orthorhombic CaMgSi (calcium magnesium silicide) [Pnma, #62], (001) slab, t_film = 8.2 Å | PBEsol | surface formation energy: 0.93 J m-2
tetragonal Ge1 La1 Sc1 [I4/mmm, #139], (100) slab, t_film = 4.3 Å | PBEsol | work function φ: 2.90 eV
B2 PdAl, (110) slab, t_film = 6.5 Å | PBEsol | near-Fermi-level density of states (DOS, window half-width ≈ 0.2 eV): 0.444 states/eV per atom
trigonal Mg2 S1 Te2 Zn1 [P3m1, #156], (11-20) slab, t_film = 6.5 Å | PBE+D3(BJ) | electron affinity χ: 3.37 eV
orthorhombic ordered Hf0.5Ti0.5O2 [Pmc21, #26], (110) slab, t_film = 10.7 Å | PBEsol | surface formation energy: 0.52 J m-2
HfSe2 [P21/c], (001) surface, 6.6 Å film | HSE06@PBE | electron affinity χ: 4.32 eV
monoclinic C1 Ge1 Si2 [Pm, #6], neutral vacant germanium site (VGe) (site 2 of 2), supercell size: 32 atoms, reference: pure elements | PBEsol | E_form: 2.67 eV
MnVN2 [R-3m] | PBE | average volume per atom: 8.7 Å³/atom